First-principles data

Zr6InAl [Pm-3], Ga substituting for Al, 1 in 4; vdW-DF3-opt1; ΔE_sub: -0.22 eV
YAg5 [F-43m], Pt substituting for Ag (6-fold site), 1 in 20; r2SCAN; ΔE_sub: -1.07 eV
Cd2SeTe [P3m1, trigonal], Cl_{Te}, substituted fraction x = 1/9; HSE06 (remark: doubtful: it includes the strain energy of another functional's geometry); ΔE_sub: 0.27 eV
GaIn6Sb7 [C2/m, monoclinic], Sn_{In} (site 1 of 3), substituted fraction x = 1/18; HSE06 (remark: doubtful: it includes the strain energy of another functional's geometry); ΔE_sub: 0.10 eV
alpha-CdP2, Ga_{P} (site 2 of 2), substituted fraction x = 1/16; r2SCAN; ΔE_sub: 1.29 eV
SnHf3O8 [P2, monoclinic], P_{O} (site 1 of 4), substituted fraction x = 1/16; SCAN+rVV10 (remark: doubtful: it includes the strain energy of another functional's geometry); ΔE_sub: 9.13 eV
Sn3Si4Ge7 [Imm2, orthorhombic], Al_{Si} (site 4 of 4), substituted fraction x = 1/8; HSE06; ΔE_sub: 0.19 eV
FeCo2Ga [Fm-3m], Mn substituting for Fe, 1 in 8; r2SCAN; ΔE_sub: 0.03 eV
PbBiO2F [P21/m], Sn substituting for Pb, 1 in 6; r2SCAN (remark: doubtful: it includes the strain energy of another functional's geometry); ΔE_sub: -0.07 eV
ZrBaO3 [I4/mcm, tetragonal], H_{O} (6-fold site), substituted fraction x = 1/24; HSE06 (remark: doubtful: it includes the strain energy of another functional's geometry); ΔE_sub: 5.89 eV
Pt2Ir3La [P6/mmm, hexagonal], Ba_{La}, substituted fraction x = 1/6; vdW-DF-C09 (remark: doubtful: it includes the strain energy of another functional's geometry); ΔE_sub: 2.12 eV
MgSiO3 post-perovskite [Cmcm], Ir substituting for Mg, 1 in 6; PET-OMat-S (machine-learned potential); ΔE_sub: 8.43 eV
C40 MoSi2, Mg_{Si}, substituted fraction x = 1/18; LDA (remark: doubtful: it includes the strain energy of another functional's geometry); ΔE_sub: 0.95 eV
GaSc2Y2N5 [R-3m, rhombohedral], In_{Sc}, substituted fraction x = 1/6; r²SCAN+rVV10; ΔE_sub: 4.56 eV
AuPdPtMg [Pmmm, orthorhombic], Cd_{Mg}, substituted fraction x = 1/8; PBEsol; ΔE_sub: 1.17 eV
La8AsSe4S3 [R-3m, rhombohedral], Y_{La} (next to 3 S and 3 Se), substituted fraction x = 1/16; optB88-vdW (remark: doubtful: it includes the strain energy of another functional's geometry); ΔE_sub: 0.40 eV
Zn3Cd2MgS6 [P3m1, trigonal], Se_{S} (site 3 of 6), substituted fraction x = 1/24; r2SCAN; ΔE_sub: 0.37 eV
TiZr2C [P-6m2, hexagonal], P_{C}, substituted fraction x = 1/8; HSE06 (remark: doubtful: it includes the strain energy of another functional's geometry); ΔE_sub: 0.12 eV
gamma-InSe [R3m, rhombohedral], Sr_{In} (site 1 of 2), substituted fraction x = 1/14; rVV10 (remark: doubtful); ΔE_sub: -1.53 eV
Pt9TaHf2 [P4/mmm, tetragonal], Mo_{Hf}, substituted fraction x = 1/4; r2SCAN; ΔE_sub: 3.51 eV
PbIn2ThTe4 [P2/m, monoclinic], I_{Te} (next to 3 In, 2 Pb and 1 Th), substituted fraction x = 1/16; r²SCAN+rVV10 (remark: doubtful: it includes the strain energy of another functional's geometry); ΔE_sub: 0.06 eV
α-SrSiO3 [C2/c], In substituting for Sr (site 2 of 2), 1 in 6; r2SCAN; ΔE_sub: 5.80 eV
Ga2AsSb [P3m1, trigonal], Ge_{Ga} (next to 4 Sb), substituted fraction x = 1/16; AM05 (remark: doubtful: it includes the strain energy of another functional's geometry); ΔE_sub: 0.89 eV
mitrofanovite Pt3Te4 [R-3m, rhombohedral], I_{Te} (site 1 of 2), substituted fraction x = 1/16; PET-OMat-S (machine-learned potential); ΔE_sub: 0.53 eV